Calculated properties

Task: estimate the rev-vdW-DF2 result for the band of the bend of NH bonded to two Si (2 modes per cell) at the reacting site before the step N-H* + SiHCl3 → N-SiHCl2* + HCl on β-Si3N4(0001) with 6.0 NH2 and 6.0 NH per nm² (1.5 nm² cell) (remark: not checked against measurements).
Answer: IR intensity per cell from the dynamic dipole normal to the surface 18 km/mol

Q: What does PBEsol give for the band of the bend of GeH bonded to Ge and two Si (2 modes per cell) at the reacting site after the step PH3(g) → PH2* + H* (at two bonded surface atoms (bare Ge and bare Ge)) on otherwise hydrogen-covered silicon (110) face (slab model with a cell area of 1.3 nm²) (remark: not checked against measurements; the product may have lower forms)?
A: The IR intensity per cell from the dynamic dipole normal to the surface is 0.9 km/mol.

Q: What does rev-vdW-DF2 give for the band of the scissor of CH2 bonded to C and O (2 modes per cell) at the reacting site after the step O-HfCl3* + glycol → O-HfCl2(OCH2CH2OH)* + HCl (earlier: HfCl4 binds at O-H and loses Cl as HCl) on α-cristobalite SiO2(101) surface with 4.9 single silanol groups per nm² (slab model with a cell area of 1.6 nm²) (remark: not checked against measurements; the product may have lower forms)?
A: The IR intensity per cell from the dynamic dipole normal to the surface is 6.5 km/mol.

Task: estimate the rev-vdW-DF2 result for the band of the wag of BH2 bonded to Si (one mode per cell) at the reacting site after the step BH3(g) → BH2* + H* (at the two atoms of one dimer (bare Si and bare Si)) on clean Si0.25Ge0.75(001)-2×1 slab (slab model with a cell area of 2.5 nm²) (remark: not checked against measurements; the product may have lower forms).
Answer: IR intensity per cell from the dynamic dipole normal to the surface 5.4 km/mol